First-principles data

optB86b-vdW run on Y2NiZn7 intermetallic (P-4m2) finished: electronic density of states near the Fermi level (within about 0.4 eV) = 0.605 states/eV per atom
HSE06 hybrid DFT run on ZrV4Mo intermetallic (F-43m) finished: electronic density of states near the Fermi level (within about 0.4 eV) = 1.013 states/eV per atom
r2SCAN meta-GGA run on Fe5Co2Pd2Ni (P4/mmm), Mn substituting for Fe (next to 4 Co, 4 Fe and 4 Pd), 10% Mn finished: electronic density of states near the Fermi level (within about 0.4 eV) = 0.584 states/eV per atom, spin polarization P close to the Fermi level = -57.47 %, total spin moment per cell = 41.19 μB, largest local magnetic moment (spin contribution) = 3.765 μB
r2SCAN-L run on LaSc3Al8 intermetallic (Cm) finished: electronic density of states near the Fermi level (within about 0.4 eV) = 0.568 states/eV per atom
r2SCAN+SOC run on Sc4ZrNi2Bi (Fmmm), Pb substituting for Bi, 1 in 4 finished: electronic density of states near the Fermi level (within about 0.4 eV) = 0.967 states/eV per atom
WC run on FeCoP4 (iron cobalt phosphide) (P2/m), v_{Fe}^0 defect, periodic cell with 24 atoms finished: electronic density of states near the Fermi level (within about 0.4 eV) = 0.274 states/eV per atom, spin polarization P close to the Fermi level = 2.13 %, total spin moment per cell = 0.388 μB, largest local magnetic moment (spin contribution) = 0.144 μB
DFT (PBEsol) run on TiRu2Ni2Al3 intermetallic (Cm), Sc_{Ti} defect, substituted fraction x = 1/4 (remark: doubtful: it relaxed to a cell whose proportions differ from the given one's by over 8%) finished: electronic density of states near the Fermi level (within about 0.4 eV) = 0.428 states/eV per atom
HISS run on V5Ga3 (Fmmm), neutral Ga vacancy (10-fold site), 32-atom cell finished: electronic density of states near the Fermi level (within about 0.4 eV) = 0.397 states/eV per atom
HSE06 hybrid DFT run on Sr2Au3Sn4Ge (strontium gold tin germanide) (C222), Ag_{Au} defect (5-fold site), substituted fraction x = 1/9 finished: electronic density of states near the Fermi level (within about 0.4 eV) = 0.297 states/eV per atom
HSE06 hybrid DFT run on Sr2CuO2Cl2 (I4/mmm), I substituting for Cl, 1 in 10 finished: electronic density of states near the Fermi level (within about 0.4 eV) = 0.094 states/eV per atom
DFT (PBEsol) run on Cu3AsSe4 (P-43m), P_{Se} defect, 12.5% P substitution finished: electronic density of states near the Fermi level (within about 0.4 eV) = 0.465 states/eV per atom
rMS-RPBEl run on CaLaPd2As2 (calcium lanthanum palladium arsenide) (P-3m1), v_{Pd}^0 defect, periodic cell with 24 atoms finished: electronic density of states near the Fermi level (within about 0.4 eV) = 0.342 states/eV per atom